rev-vdW-DF2 gives a 5-layer stack of WSe2 in AbA BcB AbA BcB CaC stacking (bottom-up stacking notation, uppercase anions) (remark: not checked against measurements) a mean on-site electrostatic potential of layer 2 with respect to that of layer 1 (layers labeled from the bottom) of -40.8 mV, a mean on-site electrostatic potential of layer 3 with respect to that of layer 2 (layers labeled from the bottom) of 50.1 mV, a mean on-site electrostatic potential of layer 4 with respect to that of layer 3 (layers labeled from the bottom) of -52.1 mV and a mean on-site electrostatic potential of layer 5 with respect to that of layer 4 (layers labeled from the bottom) of -61.9 mV.
DFT (LDA) predicts that parallel-stacked 4-layer MoS2 with an AbA BcB AbA BcB sequence (bottom-up stacking notation, uppercase anions) (remark: not checked against measurements) has a mean on-site electrostatic potential of layer 2 with respect to that of layer 1 (layers labeled from the bottom) of -66.2 mV, a mean on-site electrostatic potential of layer 3 with respect to that of layer 2 (layers labeled from the bottom) of 78.8 mV and a mean on-site electrostatic potential of layer 4 with respect to that of layer 3 (layers labeled from the bottom) of -94.7 mV.
r2SCAN+rVV10 predicts that a 5-layer stack of WS2 in AbA BcB CaC AbA BcB stacking (sites lettered from the bottom, anions in capitals) (remark: not checked against measurements) has a mean on-site electrostatic potential of layer 2 with respect to that of layer 1 (layers labeled from the bottom) of -46.4 mV, a Δne transferred upwards from layer 1 to layer 2 of 1.64 ×10¹² cm⁻², a mean on-site electrostatic potential of layer 3 with respect to that of layer 2 (layers labeled from the bottom) of -54.7 mV, a Δne transferred upwards from layer 2 to layer 3 of 1.69 ×10¹² cm⁻², a mean on-site electrostatic potential of layer 4 with respect to that of layer 3 (layers labeled from the bottom) of -55.3 mV and a Δne transferred upwards from layer 3 to layer 4 of 1.69 ×10¹² cm⁻².
rev-vdW-DF2 with spin-orbit coupling predicts that an 8-layer stack of MoSe2 in AbA BcB CaC AbA BcB CaC AbA BcB stacking (sites lettered from the bottom, anions in capitals) (remark: not checked against measurements) has a mean on-site electrostatic potential of layer 2 with respect to that of layer 1 (layers labeled from the bottom) of -44.0 mV, a mean on-site electrostatic potential of layer 3 with respect to that of layer 2 (layers labeled from the bottom) of -55.1 mV, a mean on-site electrostatic potential of layer 4 with respect to that of layer 3 (layers labeled from the bottom) of -55.0 mV, a mean on-site electrostatic potential of layer 5 with respect to that of layer 4 (layers labeled from the bottom) of -54.9 mV, a mean on-site electrostatic potential of layer 6 with respect to that of layer 5 (layers labeled from the bottom) of -54.9 mV and a mean on-site electrostatic potential of layer 7 with respect to that of layer 6 (layers labeled from the bottom) of -55.2 mV.
rev-vdW-DF2 gives a 5-layer stack of BN in Ab Ca Ac Cb Bc stacking (bottom-up stacking notation, uppercase anions) (remark: not checked against measurements) a mean on-site electrostatic potential of layer 2 with respect to that of layer 1 (layers labeled from the bottom) of -105.0 mV, a mean on-site electrostatic potential of layer 3 with respect to that of layer 2 (layers labeled from the bottom) of 1.4 mV, a mean on-site electrostatic potential of layer 4 with respect to that of layer 3 (layers labeled from the bottom) of 135.0 mV and a mean on-site electrostatic potential of layer 5 with respect to that of layer 4 (layers labeled from the bottom) of -24.3 mV.